Computed values

PBEsol predicts that perovskite SrZrO3 with 1 La for Sr and 1 Na for Sr in 8 formula units (lowest arrangement found, stress-free, space group Pm, pseudocubic axes a ≤ b ≤ c) (remark: not checked against measurements; includes local shifts around the defects) has a mean polar off-centring of zirconium along the a axis of 0.000 Å, a mean Zr polar displacement along the b axis of 0.012 Å and an average polar shift of Zr in the c direction of 0.028 Å.

LDA predicts that perovskite SrZrO3 with 1 La for Sr and 1 K for Sr in 8 formula units (lowest arrangement found, stress-free, space group Pm, pseudocubic axes a ≤ b ≤ c) (remark: not checked against measurements; includes local shifts around the defects) has a mean polar off-centring of zirconium along the a axis of 0.000 Å, a mean Zr polar displacement along the b axis of 0.011 Å and an average polar shift of Zr in the c direction of 0.020 Å.